DFT results

| formula | symmetry | case | functional | result |
|---|---|---|---|---|
| InZr6N4 | Cmcm | face: (0 0 1), rich: N | LDA | surface energy of the most stable (001) termination in the N-rich limit 1.52 J/m²; work function of the most stable (001) termination in the N-rich limit 4.32 eV |
| LuZrN2 | R-3m | face: (0 0 1), rich: N | r2SCAN | surface energy of the most stable (001) termination in the N-rich limit 1.65 J/m² |
| TiTaN | P-3m1 | face: (0 0 1), rich: N | r2SCAN | surface energy of the most stable (001) termination in the N-rich limit 2.65 J/m²; work function of the most stable (001) termination in the N-rich limit 4.77 eV |
| ZrVN | P4/nmm | face: (0 0 1), rich: N | r2SCAN | surface energy of the most stable (001) termination in the N-rich limit 1.35 J/m²; work function of the most stable (001) termination in the N-rich limit 1.82 eV |